Simulation summary

CsNaTlBi (#160) | PET-MAD-S 1.6 (machine-learned potential) | average volume per atom: 40.8 Å³/atom
ZrTi$_2$PtSi$_4$ (#6), Au at the Pt position (Au$_\text{Pt}$), 1-in-4 replacement | r2SCAN+rVV10 | density of states within about 0.4 eV of the Fermi energy: 0.534 states/eV per atom
SnSi$_6$C$_2$Ge$_5$ (#1), Sb at the Ge position (Sb$_\text{Ge}$) (site 1 of 5), 1-in-10 replacement | rev-vdW-DF2 (remark: doubtful: it includes the strain energy of another functional's geometry) | energy of substitution: 1.15 eV
Ni8N (Fm-3m), (111) surface, 16.4 Å film | HSE06 hybrid DFT (remark: doubtful: the cells may be in different spin or electronic states, so their differences needn't come from the stated change) | density of states within about 0.2 eV of the Fermi energy: 0.176 states/eV per atom | spin polarisation in the vicinity of the Fermi level: -24.97 %